Compound	Space group	Case	Theory	Remark	Result
amorphous gallium-zinc oxide (1:1 Ga:Zn)	-	Ga atom (neighbours O at 1.81, 1.89 and 1.90 Å; H at 1.62 Å; nearest metal Zn at 3.05 Å; 1.62 Å from the defect) at an O vacancy holding one H (charge +1; as H on metal; the missing O was bonded to 2 Ga and 1 Zn; nearest metals Ga at 1.8 Å, Zn at 2.1 Å, Ga at 2.8 Å, Zn at 2.9 Å and Ga at 3.2 Å)	r²SCAN	such values missed their lab check; a learned potential made the glass	⁷¹Ga quadrupolar coupling constant C_Q 14.7 MHz; EFG tensor asymmetry 0.72
an extra N atom in amorphous TiSi	-	mean over cells, no tunneling	PBEsol + harmonic transition-state theory on rescaled r²SCAN geometries and vibrations	not checked against measurements; mostly host atoms move at a saddle, so the prefactor is poor; for H in metallic glasses such barriers are mostly above the measured ones; a learned potential made the glass; may be off by several orders of magnitude	base-10 logarithm of the diffusivity in m²/s at 25 °C -45.9
cubic yttrium oxide	Ia3̄	Zr substitutional on Y paired with a Zr substitutional on Y, in its lowest form at each charge	HSE	not checked against measurements	relaxation volume in charge state -1 with the Fermi level at the valence band maximum -5.2 Å³; relaxation volume ΔV_rel of the -1 charge state, Fermi energy at the conduction band edge -9.9 Å³
α-cristobalite SiO2(101) with 4.9 single silanols per nm²	-	gain peak (mostly the antisymmetric C-H stretch of CH3 bonded to N) in the infrared difference spectrum (after less before, reacting groups only, field normal to the surface, 20 cm-1 line width) of the step O-H* + Mo(NMe2)4 → O-Mo(NMe2)3* + HNMe2, 1.6 nm² cell	r²SCAN+rVV10	not checked against measurements; the product may have lower forms	increase in IIR per cell, reported as one line of the same peak amplitude 5.6 km/mol
reaction SiH₂Cl₂* → SiHCl₂* + H* on Ru/Si-terminated CsCl-type RuSi(110) with 16.5 Ru per nm² preadsorbed	-	0.97 nm² cell	optB88-vdW//rev-vdW-DF2	not checked against measurements; the program warned about an electronic state; an adsorbed state may be short-lived; it may split as it lands; the surface itself rearranges	ΔE_rxn (species adsorbed separately) -1.95 eV
Si-N bond scission by aqueous H₃PO₄ in Si(NH₂)₃-NH₂ (a model cluster for Si3N4)	-	6 further explicit waters, etchant at 1 mol/L, associative path	B3LYP-D4/C-PCM	this method missed its lab check; ωB97M-V's Si-N barriers are far below those from measured etch rates	Gibbs free energy at 25 °C of the upper point relative to the lower point (points taken from the ωB97M-V barrier) 36.0 kJ mol⁻¹
trinickel aluminide	Pm3̄m	V_Ni–He complex, He next to 4 Al and 8 Ni	r²SCAN	not checked against measurements; run without spin, though r2SCAN would give the crystal moments	binding energy of interstitial helium to the vacancy excluding ZPE (positive for attraction) 2.27 eV; E_bind(He_i–vacancy) incl. ZPE (attraction positive) 2.24 eV
step MoO₂Cl₂* + Al* → MoO₂Cl* + AlCl* on Mo(321) with a preadsorbed Al coverage of 5.4 nm⁻²	-	1.11 nm² cell	r²SCAN+rVV10//rev-vdW-DF2	the same calculation in rev-vdW-DF2 missed its lab check on clean surfaces' barriers; it may split as it lands	activation energy relative to the separately adsorbed reactants 0.51 eV
five-coordinate site of ScF₃(100)	-	ligand transfer F* + BCl3 → Cl* + BFCl2, which hands Cl to a top Sc atom (originally bonded to 5 F; already with 2 Cl in place of as many F), 1.62 nm² cell	HSE06-D3(BJ)//r²SCAN+rVV10	r2SCAN+rVV10 missed its lab check on barriers; a higher saddle may lie on the way; other bonds change too; the saddle covers only a later part of the step; the saddle covers only part of the step	reverse reaction barrier with the products still adsorbed 0.97 eV
β-gallium oxide	-	Li substitutional on Ga paired with a vacant O site, charge -1, spin 1/2, on the O site with 3 Ga at a mean 1.91 Å and the Ga site with 6 O at a mean 2.00 Å, about C1 symmetry, nucleus: O with 3 Ga at 1.84 to 1.95 Å, 3.53 Å from the atom with the most spin	r²SCAN on HSE06 geometries	this charge is never the stable one; in a test radical the isotropic part was over 25% off the all-electron value	¹⁷O A_iso -13.2 MHz; anisotropic part b of the ¹⁷O hyperfine interaction (A∥ = a_iso + 2b) -2.54 MHz
Mo3Si	Pm-3n	Co migration by the vacancy mechanism, on Mo's site, paired with a vacancy of Mo	optB86b-vdW on r²SCAN geometries	-	magnetic moment of Co at the transition state 0 μ_B
4H-silicon carbide	-	B substitutional on C paired with a Mg substitutional on Si, in its lowest form at each charge	HSE	the pair may not be bound; not checked against measurements	charge-state transition level (2-/3-) referenced to the VBM 3.03 eV; pressure dependence of the (-2/-3) level above EV, d(ET − EV)/dP 5 meV/GPa; linear pressure coefficient of E_CBM − ε(-2/-3) -2 meV/GPa
nonpolar orthorhombic Pbcn polymorph of HfO₂ at cation fractions of 12.5% Sc and 6.25% Mo	-	stress-free, one quasi-random Hf26Sc4Mo2O64 cell	r²SCAN+rVV10	not checked against measurements	E − E_Pca2_1 36.4 meV per formula unit
interstitial O near the interface of amorphous Al2O3 on amorphous In3GaZn2O8	-	2.8 Å into the amorphous In3GaZn2O8 from interface 1, bonded to 1 In + 1 O + 1 Zn at charge +2, bonded to 1 Al + 2 In + 1 Zn at charge -2	HSE	one site in one model; not converged with the cell's size; its depth differs with its charge; this method missed its lab check	effective electron correlation energy, U_eff, of the defect in charge state 0 1.13 eV; effective electron correlation energy, U_eff, of the defect in charge state -1 -1.74 eV
gas-phase dissociation Cu(nacnac)(CNMe)⁺ → Cu(CNMe) + nacnac⁺ (rearranged)	-	CNMe: methyl isocyanide, nacnac: N,N'-dimethyl-2,4-pentanediiminato	ωB97M-V//ωB97X-D3(BJ)	not checked against measurements	energy change on dissociation at 0 K 2.59 eV
peroxyacetic acid oxidation of the Si-Si bond in Si(OH)₃-Si(SiH₃)₂GeH₃, a cluster model of SiGe, in water	-	3 further explicit waters, etchant at 1 mol/L, multistep oxidation	r²SCAN-D4/SMD//B3LYP-D4	this method missed its lab check; the change with temperature is unreliable	log₁₀(k_TST/s⁻¹) per bond (80 °C, [etchant] = 1 M) 2.7
CuAl2	I4/mcm	free-standing 1.12 nm thick (101) film, 18 atomic layers, both faces Al-terminated and cut 0.34 Å above the next Cu layer, with 4.3 F atoms/nm² adsorbed in an ordered layer on the top face, 300 K, current along [1-1-1]	RPBE on rescaled r²SCAN geometries	not checked against measurements	ballistic conductance normalised to width 6.59 G₀/nm; area-specific ballistic conductance G_bal/A 0.446 ×10¹⁵ S/m²; per-area ballistic conductance ratio (G/A)/(G/A)_bulk 0.459; σ/σ_bulk in the constant relaxation time approximation with τ = τ_bulk 0.280
Zr(CH3C(CH2)CH3)Br3 adsorbed on Al-terminated D023-ZrAl3(110)	-	-	r²SCAN+rVV10//rev-vdW-DF2	the same calculation in rev-vdW-DF2 missed its lab check	formation energy relative to Zr(s), HBr(g), CH₄(g) and H₂(g) -3.89 eV
reduced-density amorphous InGaZnO₄ (ρ = 4.75 g cm⁻³)	-	O atom (of a hydroxyl; neighbours Ga at 1.91 Å (which has 4 O), Zn at 1.93 Å (3 O); H at 0.994 Å; 0.99 Å from the defect) at two interstitial H from a split H2 (charge 0; as one H on metal and a hydroxyl; the metals nearest to either H are Zn at 1.6 Å, Ga at 2.5 Å, Zn at 2.5 Å, Ga at 3.2 Å and In at 3.7 Å)	HSE06 ΔSCF on r²SCAN geometries	a learned potential made the glass	O 1s binding energy relative to the average for oxygen in the defect-free film 1.86 eV
reaction Rh(EtCp)(cod)* → Rh(cyclo[C(CHCH3)CHCHCHCH])(cod)* + H* on Rh(211) precovered with 7.9 NH per nm²	-	1.78 nm² cell, cod: 1,5-cyclooctadiene	rev-vdW-DF2	this method missed its lab check on clean surfaces' barriers; any barrier to entering the layer is left out	TS energy vs. gas-phase reactant -0.21 eV
solid Hf(C7H13N2)2(NEt2)2 (C7H13N2 has SMILES CN=C(C)C=C(C)[N-]C)	-	molecular crystal, space group P21/c, 4 formula units per primitive cell, hypothetical packing copied from the Zr analogue	r²SCAN+rVV10//rev-vdW-DF2	the same calculation in rev-vdW-DF2 missed its lab check on differences between like compounds	magnitude of the static lattice energy (vibrations neglected) 154.5 kJ mol⁻¹; subl. enthalpy (298 K, ΔE_static − 2RT approximation) 149.5 kJ mol⁻¹
wurtzite AlN	P63mc	interstitial O, net spin 0 μB at charge 0 and 1 μB at charge -1	DD-r²SCAN	one charge is never the lowest (negative U); one vibration describes it poorly; from an extrapolated curve; such values missed their lab check	electron–phonon coupling strength (Huang–Rhys factor) in charge state -1, from the geometry of charge state 0 87
fluorinated m-HfO₂(1̄11) at a coverage of 18.3 F atoms nm⁻²	-	O atom (bonded to H and C; donating an H bond to F) of intact adsorbed CF3COOH, coverage 0.76 per nm²	PBEsol ΔSCF on r²SCAN+rVV10 geometries	not checked against measurements; the surface is metastable, as it has a lower form; a bond of the surface opens	XPS chemical shift of O 1s vs. O bonded to H and C in the free CF₃COOH molecule -0.42 eV
Ti(cyclo[CCHCHCHCH])Cp adsorbed on Si/Ti-terminated C54-TiSi2(131) (axes a < b < c)	-	-	rev-vdW-DF2	an adsorbate's ring lies on the surface, and has nearly left its metal	Bader charge on the adsorbate (net) -0.05 e; adsorption-induced work function change at a coverage of one adsorbate per 1.84 nm² -0.31 eV; highest harmonic wavenumber of the adsorbate 3161 cm^-1
ordered Hf₀.₅Zr₀.₅O₂	Pc	Sc substitutional on Hf paired with a vacant O site, polar orthorhombic phase, Hf and Zr in alternate (001) planes, charge +2, spin 1/2, on the O site with 2 Hf and 1 Zr at a mean 2.11 Å, about C1 symmetry, nucleus: Hf with 7 O at 2.06 to 2.26 Å, 3.16 Å from the atom with the most spin	DD-PBE0 on HSE06 geometries	the isotropic part lacks core polarization	isotropic component of the ¹⁷⁷Hf hyperfine tensor -1.46 MHz; ¹⁷⁷Hf dipolar HFC A_dip (A∥ = A_iso + 2A_dip) 0.26 MHz
an As vacancy near the interface of pseudomorphic In0.5Ga0.5P on GaAs(001)	-	4.9 Å into the GaAs from interface 1, at a site bonded to 4 Ga	HSE	one site in one model	spin-only total magnetic moment of the supercell, charge state -1 0.00 μ_B; minimum gallium–gallium separation across the vacancy in the -1 charge state 2.79 Å
HF₂⁻ attack on a Si(OH)₂F-OSiH₃ cluster representing SiO₂ with Si–O bond rupture in aqueous medium	-	4 further explicit waters, etchant at 1 mol/L, associative path	B3LYP-D4/C-PCM	this method missed its lab check	Gibbs free energy at 25 °C of the upper point relative to the lower point (points taken from the ωB97M-V barrier) 39.1 kJ mol⁻¹
hafnium silicate	I4₁/amd	Y substitutional on Hf paired with a vacant O site, charge 0, spin 1/2, about Cs symmetry, nucleus: Hf with 7 O at 2.06 to 2.24 Å, 3.14 Å from the atom with the most spin	HSE	this charge is never the stable one	net spin within the atom's Voronoi cell 0.039 electrons; p-projected spin magnetization within the atom's PAW sphere 0.001 electrons; Nd↑ − Nd↓ in the atom's PAW sphere 0.015 electrons
otherwise H-covered diamond(110)	-	reaction H(g) + CH3* → CH2* + H2(g) (abstraction by a radical) at a surface C atom, a neighbouring C bears H, 1.07 nm² cell	RPBE//r²SCAN+rVV10	r2SCAN+rVV10 missed its lab check on barriers	activation energy from the adsorbed state 0.06 eV; ETS − E(separated reactants) 0.10 eV; reverse activation barrier measured from the adsorbed final state 0.70 eV; overall reaction barrier, maximum energy rise from any state to a subsequent state, including product desorption 0.10 eV
bixbyite In2O3	Ia-3	Ru on In's site, charge +1, spin 1, on the In site with 6 O at a mean 2.18 Å, about Ci symmetry, nucleus: In with 6 O at 2.12 to 2.22 Å, 3.83 Å from the atom with the most spin, mean of 2 alike	HSE	the isotropic part lacks core polarization	smallest-magnitude principal value of the ¹¹⁵In hyperfine tensor 3.37 MHz; indium-115 hyperfine tensor eigenvalue with the second-largest absolute value 3.52 MHz; principal ¹¹⁵In hyperfine coupling constant of largest magnitude 4.67 MHz
diamond-cubic Ge	Fd-3m	Y on Ge's site, at the measured lattice, charge 0, spin 1/2, about C3v symmetry, nucleus: Ge with 3 Ge at 2.51 to 2.52 Å and 1 Y at 3.58 Å, with the most spin	PBEsol on HSE06 geometries	this charge is never the stable one; probably depends on the cell's size; sensitive to the k-mesh	net spin within the atom's Voronoi cell 0.119 electrons
Si–N bond cleavage in Si(NH₂)(OH)₂-N(SiH₃)₂ (a silicon nitride cluster model) by OH⁻ with N(CH₃)₄⁺ in aqueous solution	-	3 further explicit waters, etchant at 1 mol/L, its parts already together, associative path	PBE0-D3(BJ)/SMD//B3LYP-D4	this method missed its lab check; ωB97M-V's Si-N barriers are far below those from measured etch rates	ΔG‡ at 25 °C (maximum rise in G from the reactants or any prior minimum) 65.5 kJ mol⁻¹; log10 of the Eyring rate constant per bond (s⁻¹) at 25 °C and 1 M preassociated etchant 1.3